{"formula": "Fe15Si", "sg": "Pm-3m", "case": "neutral Fe vacancy (site 2 of 4), 32-atom cell, Fe-rich", "xc": "r²SCAN+rVV10", "remark": "doubtful: it includes the strain energy of another functional's geometry", "E_form [eV]": 1.98}
{"formula": "Ru2EuP2", "sg": "I4/mmm, No. 139", "case": "neutral antisite P on the Ru sublattice (P_Ru), 25-atom supercell, elemental reference states", "xc": "PET-OMat-S (machine-learned potential)", "E_form [eV]": 2.64}
{"formula": "PdTiMg", "sg": "P4/nmm, No. 129", "case": "neutral antisite Pd on the Ti sublattice (Pd_Ti), 54-atom supercell, elemental reference states", "xc": "GGA-PBEsol", "remark": "doubtful", "E_form [eV]": 0.51}
{"formula": "Pd6VSb", "sg": "P4/mmm, No. 123", "case": "neutral interstitial C (C_i), 32-atom supercell, elemental reference states", "xc": "BEEF-vdW", "remark": "doubtful: it includes the strain energy of another functional's geometry", "E_form [eV]": 2.53}
{"formula": "CoAl3", "sg": "P-1", "case": "neutral Co-on-Al antisite (site 1 of 7), 32-atom cell, Co-rich", "xc": "r²SCAN+rVV10", "E_form [eV]": 0.53}
{"formula": "ordered Ga0.4Al0.6P0.6Sb0.4", "sg": "Imm2, No. 44", "case": "neutral antisite Ga on the P sublattice (Ga_P) (next to 4 Al), 30-atom supercell, elemental reference states", "xc": "MACE-MPA-0 (machine-learned potential)", "E_form [eV]": 2.08}
{"formula": "Ti2LaCaO6", "sg": "R32, No. 155", "case": "neutral antisite Ca on the La sublattice (Ca_La), 40-atom supercell, elemental reference states", "xc": "HSE", "remark": "doubtful: it includes the strain energy of another functional's geometry", "E_form [eV]": 0.16}
{"formula": "ordered GaP0.25As0.375Sb0.375", "sg": "Pm, No. 6", "case": "neutral antisite Ga on the P sublattice (Ga_P) (site 1 of 2), 32-atom supercell, elemental reference states", "xc": "PET-OMAD-S (machine-learned potential)", "E_form [eV]": 1.58}
{"formula": "AlGaAu2Ca", "sg": "P4/nmm, No. 129", "case": "neutral missing Au atom (v_Au) (4-fold site), 30-atom supercell, elemental reference states", "xc": "r²SCAN", "E_form [eV]": 1.15}
{"formula": "Pb6S2Se3Te", "sg": "P3m1", "case": "neutral Se-on-S antisite (site 1 of 2), 36-atom cell, from the pure elements", "xc": "PET-MAD-S 1.6 (machine-learned potential)", "E_form [eV]": 0.03}
{"formula": "HfSn3S5Se3", "sg": "Pm", "case": "neutral Se-on-S antisite (site 5 of 5), 36-atom cell, from the pure elements", "xc": "r²SCAN+D3(BJ)", "E_form [eV]": 0.25}
{"formula": "Zr3Ni2Ge4", "sg": "C2/m, No. 12", "case": "neutral missing Zr atom (v_Zr) (8-fold site), 27-atom supercell, elemental reference states", "xc": "HSE", "remark": "doubtful: it includes the strain energy of another functional's geometry", "E_form [eV]": 2.79}
{"formula": "SnNi8Mg3", "sg": "Cm, No. 8", "case": "neutral missing Ni atom (v_Ni) (site 3 of 4), 36-atom supercell, elemental reference states", "xc": "DFT-LDA", "remark": "doubtful: it includes the strain energy of another functional's geometry", "E_form [eV]": 1.45}
{"formula": "AlRh2Mo", "sg": "P4/mmm, No. 123", "case": "neutral interstitial O (O_i), 32-atom supercell, elemental reference states", "xc": "rSCAN", "remark": "doubtful: it includes the strain energy of another functional's geometry", "E_form [eV]": 0.50}
{"formula": "NbAlSrO5", "sg": "C2/c, No. 15", "case": "neutral missing Al atom (v_Al), 32-atom supercell, elemental reference states", "xc": "GGA-PBEsol", "remark": "doubtful", "E_form [eV]": 12.03}
{"formula": "In4Al3As4Sb3", "sg": "Cm", "case": "neutral In vacancy (next to 3 As and 1 Sb), 42-atom cell, from the pure elements", "xc": "r²SCAN+D3(BJ)", "remark": "doubtful", "E_form [eV]": 1.93}
{"formula": "SnCdPb2Te4", "sg": "P4mm, No. 99", "case": "neutral antisite Sn on the Pb sublattice (Sn_Pb) (site 2 of 2), 32-atom supercell, elemental reference states", "xc": "AM05", "remark": "doubtful: it includes the strain energy of another functional's geometry", "E_form [eV]": 0.19}
{"formula": "GaCu2AuTe4", "sg": "I-42m, No. 121", "case": "neutral interstitial Au (Au_i), 32-atom supercell, elemental reference states", "xc": "HSE", "remark": "doubtful: it includes the strain energy of another functional's geometry", "E_form [eV]": -0.03}
{"formula": "CoNaK2N6O12", "sg": "Fm-3, No. 202", "case": "neutral antisite Co on the N sublattice (Co_N), 44-atom supercell, elemental reference states", "xc": "r²SCAN+rVV10", "E_form [eV]": 1.30}
{"formula": "HfZr2TiN4", "sg": "P3m1", "case": "neutral Hf-on-Ti antisite, 32-atom cell, from the pure elements", "xc": "r²SCAN-L", "remark": "doubtful: it includes the strain energy of another functional's geometry", "E_form [eV]": -0.44}
{"formula": "Al4Pd3Ir", "sg": "R3, No. 146", "case": "neutral missing Ir atom (v_Ir), 32-atom supercell, elemental reference states", "xc": "HSE", "remark": "doubtful: it includes the strain energy of another functional's geometry", "E_form [eV]": 2.60}
{"formula": "Ga4In3AsSb6", "sg": "Cm, No. 8", "case": "neutral antisite In on the Sb sublattice (In_Sb) (site 1 of 6), 42-atom supercell, elemental reference states", "xc": "SevenNet-l3i5 (machine-learned potential)", "E_form [eV]": 0.77}
{"formula": "MnV5Si2", "sg": "P-4m2, No. 115", "case": "neutral antisite vanadium on the Mn sublattice, 32-atom supercell, elemental reference states", "xc": "r²SCAN-L", "remark": "doubtful: it includes the strain energy of another functional's geometry", "E_form [eV]": 0.49}
{"formula": "Mo2WCr3C6", "sg": "P3m1, No. 156", "case": "neutral missing C atom (v_C) (site 4 of 6), 48-atom supercell, elemental reference states", "xc": "r²SCAN+SOC", "remark": "doubtful: it includes the strain energy of another functional's geometry", "E_form [eV]": 1.95}
{"formula": "Ba3FeTa2O9", "sg": "P-3m1", "case": "neutral Fe-on-Ta antisite, 30-atom cell, from the pure elements", "xc": "MS0", "remark": "doubtful: it includes the strain energy of another functional's geometry", "E_form [eV]": 4.67}
{"formula": "B4P3As", "sg": "P3m1, No. 156", "case": "neutral missing B atom (v_B) (site 3 of 4), 32-atom supercell, elemental reference states", "xc": "r²SCAN", "E_form [eV]": 2.41}
{"formula": "AgNi3La2Si4", "sg": "P-4m2, No. 115", "case": "neutral antisite Ag on the Si sublattice (Ag_Si) (site 1 of 3), 30-atom supercell, elemental reference states", "xc": "HSE", "remark": "doubtful: it includes the strain energy of another functional's geometry", "E_form [eV]": 1.92}
{"formula": "Ir2WV", "sg": "P4/mmm, No. 123", "case": "neutral antisite Ir on the vanadium sublattice (Ir_V), 32-atom supercell, elemental reference states", "xc": "HSE", "remark": "doubtful: it includes the strain energy of another functional's geometry", "E_form [eV]": 0.11}
{"formula": "In3Se2", "sg": "R-3m, No. 166", "case": "neutral interstitial Ar (Ar_i), 35-site supercell, μ_In at the In-rich limit", "xc": "r²SCAN", "E_form [eV]": 1.83}
{"formula": "ordered Ga0.75Al0.25As0.5Sb0.5", "sg": "Pm, No. 6", "case": "neutral interstitial Sb (Sb_i), 32-atom supercell, elemental reference states", "xc": "r²SCAN", "remark": "doubtful", "E_form [eV]": 3.11}
{"formula": "CoRhP", "sg": "P4/nmm, No. 129", "case": "neutral antisite P on the Co sublattice (P_Co), 24-atom supercell, elemental reference states", "xc": "PET-OMat-S (machine-learned potential)", "E_form [eV]": 2.52}
{"formula": "Sn2BaGe2", "sg": "I4/mmm, No. 139", "case": "neutral interstitial C (C_i), 25-atom supercell, elemental reference states", "xc": "rev-vdW-DF2", "remark": "doubtful: it includes the strain energy of another functional's geometry", "E_form [eV]": 2.88}